Q: What does transition-state theory on optB88-vdW//r²SCAN+rVV10 give for Hf(NO3)4 adsorbed on a full inhibitor layer of butanethiol (bound by BuSH + OH* → C4H9S* + H2O; 3.3 per nm²), less one molecule per cell, on amorphous HfO2 with 6.7 OH per nm² (1.19 nm² cell) (remark: not checked against measurements; one patch of a glass that a learned potential made; with estimated vibrations)?
A: The Arrhenius activation energy of molecular desorption at 250 °C is 1.72 eV, the log10 of the first-order rate constant for molecular desorption in s⁻¹ at 150 °C is -1.1, the log10 of the first-order rate constant for molecular desorption in s⁻¹ at 250 °C is 2.8 and the log10 of the first-order rate constant for molecular desorption in s⁻¹ at 350 °C is 5.5.

Q: What does transition-state theory on optB88-vdW//r²SCAN+rVV10 give for tetrakis(ethylmethylamido)hafnium adsorbed on a-SiO$_{2}$ (F coverage: 4.1 nm⁻²) (1.45 nm² of surface per supercell) (remark: not checked against measurements; one patch of a glass that a learned potential made; the slab has a lower form)?
A: The Arrhenius activation energy of molecular desorption at 250 °C is 1.36 eV, the log10 of the first-order rate constant for molecular desorption in s⁻¹ at 150 °C is 5.4, the log10 of the first-order rate constant for molecular desorption in s⁻¹ at 250 °C is 8.5, the log10 of the first-order rate constant for molecular desorption in s⁻¹ at 350 °C is 10.6 and the log10 of the first-order rate constant for molecular desorption in s⁻¹ at 450 °C is 12.1.